Simulation summary

According to r2SCAN+rVV10, a rearranged form of fluorinated monoclinic ZrO2(-111), with F, after replacing 0.8 O per nm² by 2 F each (1.33 nm² cell) (remark: a rebuilt layer, which a real surface needn't reach) has a mean Bader charge before the modification (surface Zr bonded to 1 F of the added atoms) of 2.76 e, a mean Bader charge after the modification (surface Zr bonded to 1 F of the added atoms) of 2.78 e, a mean length of the intact back bonds to F, O before the modification (surface Zr bonded to 1 F of the added atoms) of 2.167 Å and a mean length of the intact back bonds to F, O after the modification (surface Zr bonded to 1 F of the added atoms) of 2.165 Å.